crystal  space group  method  remark  mixing enthalpy with respect to I4/mmm PtB and I4/mmm RhB [meV/atom]
PtRhB₂  F222  HISS+SOC  doubtful: the cell and its end members may not have kept one structure  18.54
Rh₃PtB₄  C222  PET-OMat-S (machine-learned potential)  doubtful: the cell and its end members may not have kept one structure  16.27